Simulation summary

With PBEsol, we obtain for CaIn6Ga in P4/mmm a DOS within ~0.4 eV of E_F of 0.441 states/eV per atom.

Calculations on Ga substituting for Sn in Ag6InSn in P-6m2 (1 in 6) with r2SCAN yield a DOS within ~0.4 eV of E_F of 0.278 states/eV per atom.

Calculations on the (11-20) surface of RuTlF6 in R-3m (11.5 Å thin film) with PBEsol yield an electron affinity of 7.00 eV.

With PBEsol, we obtain for the (100) surface of HoPd2Si2 in I4/mmm (4.1 Å film) a mean NN distance of 2.475 Å, a film thickness (nucleus to nucleus) of 2.373 Å and a smallest interatomic separation of 2.373 Å.